NbVI6 (space group P-31m) | HISS | maximum site-projected spin moment 2.728 Bohr magnetons
GaNi₂Y₂ (space group Immm), (010) facet, 13.2 Å film | mBEEF | density of states N(E) averaged over approximately E_F ± 0.2 eV 0.781 states/eV per atom
K2P3 (space group Fmmm), neutral P interstitial, 30-atom cell | LDA (remark: doubtful) | calculated largest eigenvalue gap in the neighborhood of the Fermi level 0.302 eV
Hf2TaSe3Te3 (space group P3m1), neutral Hf vacancy (next to 6 Te), 36-atom cell, from the pure elements | rVV10 | E_form 3.59 eV
Ge₇Sn (space group Pm), substitutional P impurity at the Ge site (site 14 of 14), 3.57% P | PBEsol | density of states N(E) averaged over approximately E_F ± 0.4 eV 0.157 states/eV per atom
AgCa₂, (101̄0) surface slab, about 7 Å thick, with La for the outermost Ca | HSE06 | density of states N(E) averaged over approximately E_F ± 0.2 eV 0.960 states/eV per atom
LaOS (space group Cmce), (110) facet, 10.7 Å film | HSE06@PBE | calculated lowest direct bandgap 2.996 eV
TaVSi (space group P-62m) | SevenNet-l3i5 (machine-learned potential) | G_VRH 83.82 GPa | polycrystalline Young's modulus (Hill) 221.0 GPa | elastic stiffness constant C11 309.2 GPa | elastic stiffness constant C12 144.4 GPa | elastic stiffness constant C13 166.1 GPa | elastic stiffness constant C33 258.0 GPa
Ge₃RuSr (space group I4mm), substitutional Os impurity at the Ru site, 1 in 5 | r²SCAN | length of lattice vector a 4.479 Å | length of lattice vector c 10.13 Å | average nearest-neighbor distance at the 5-coordinate dopant site 2.449 Å | atomic volume change ΔΩ/Ω_0 0.246 %
CaSe₄Y₂ (space group Imma), (110) facet, 5.8 Å film | PBEsol | surface energy 0.43 J/m2
C₆FeMn₂N₆ (space group P3̄1m), neutral N on the C site, 30-atom cell | DD-r2SCANH (remark: doubtful) | calculated largest eigenvalue gap in the neighborhood of the Fermi level 2.640 eV
SSe₃Zn₄ (space group P4̄m2), substitutional Al impurity at the Zn site (next to 4 Se), 1 in 16 | PBEsol | ΔE_sub 1.04 eV
CsLiHgSe2 (space group Cmme), Cu substituting for Hg, 1 in 6 | PBEsol | total magnetic moment per cell 0.999 Bohr magnetons | maximum site-projected spin moment 0.154 Bohr magnetons
SiTaTi, (100) surface slab, about 11 Å thick (on the ordered crystal's own axes) | PBEsol | density of states N(E) averaged over approximately E_F ± 0.2 eV 0.836 states/eV per atom
GePt₈ (space group I4/mmm), (110) facet, 11.7 Å film | r2SCAN+SOC | density of states N(E) averaged over approximately E_F ± 0.2 eV 1.047 states/eV per atom
Mg₄Pt₂Y (space group P4₂/mnm), (001) facet, 6.7 Å film | r²SCAN (remark: doubtful) | density of states N(E) averaged over approximately E_F ± 0.2 eV 0.550 states/eV per atom